DFT results

B hopping along CH2(for O)-Si⁴⁺-O at a thick rough Si(001)/SiO2 interface, model C (around 15: Si-O-Si 134° and 142°) with charge +1 by PET-MAD (a learned potential) -> final-state energy relative to the initial state of the hop 0.428 eV, activation barrier Ea for the diffusion jump 3.12 eV
germanium diffusion via Si¹⁺–Si¹⁺–O in model D of the Si(110)/SiO2 interface (entry 20, d(Si–Si) = 2.33 Å, ∠Si–O–Si = 130°) at an applied strain of +3.0% by PET-MAD (a learned potential) -> final-state energy relative to the initial state of the hop 0.167 eV, activation barrier Ea for the diffusion jump 0.167 eV
a Σ5(210) grain boundary in Rh with P in hole 1 and P in hole 2 by PET-MAD (a learned potential) -> segregation energy normalised per defect -1.77 eV, grain boundary energy per unit area -2.14 J/m^2, excess volume per unit area 1.88 Å
P for Si in plane 5 (site 1, with 4 Si as neighbours) at a contact of amorphous Ti0.50Si0.50 on Si, sample 17 by a tunnelling model on r²SCAN (VASP, relaxed) -> base-10 logarithm of the contact resistivity in Ω·cm² -9.56
substitutional boron impurity at the a-Ti0.50(Si,Ge)0.50-on-Si0.5Ge0.5 contact (sample 4, atomic plane 2, Si site 1, first shell of 3 Ge and 1 Si) by HSE06+SOC -> E_seg (bulk → site) -0.567 eV, change in electron Schottky barrier height 0.106 eV
As-on-Si defect in atomic layer 5 (site 1, next to 4 Si atoms) of the Si/amorphous Ti0.50Si0.50 junction, sample 3 by r²SCAN -> extra volume due to the impurity atom 3.60 Å3, residual energy E_res after removing the dopant 0.00057 eV, absolute residual volume change after dopant removal 0.20 Å3
a-SiO2 model D with P hopping by the O-Si(IV)-O route around site 128 (Si-O-Si = 150° and 133°) by HSE06 -> formation energy referenced to the atom in crystalline Si 4.53 eV, final-state energy relative to the initial state of the hop -1.85 eV, activation barrier Ea for the diffusion jump 1.90 eV
O/Y(0001) system at an applied strain of +5% by PET-MAD (a learned potential) -> adsorption energy of oxygen at a coverage of 1/4 ML -7.51 eV, incremental adsorption energy of O from 1/4 to 1/2 ML coverage -7.35 eV, oxygen adsorption energy for the coverage step from 1/2 to 1 ML -7.28 eV, perpendicular stretch frequency ν⊥ of O adatoms at 1/4 ML 198 1/cm